First-principles data

We ran RPBE//rev-vdW-DF2 on the reaction Ir(acac)3* → Ir(CH3C(O)CC(CH3)O)(acac)2* + H* on Ir(111) precovered with 3.7 CH3 per nm² (1.61 nm² cell, acac: acetylacetonate) (remark: any barrier to entering the layer is left out) and found that its energy of the transition state relative to the gas-phase reactant is 3.74 eV.
When Si3H8* → SiH3SiHSiH3* + H* on NiSi(111) (Ni/Si-terminated) with 1.9 nm⁻² of preadsorbed acetylacetonate (1.54 nm² cell, acac: acetylacetonate) is calculated with RPBE//rev-vdW-DF2 (remark: any barrier to entering the layer is left out), the energy of the transition state relative to the gas-phase reactant is 0.90 eV.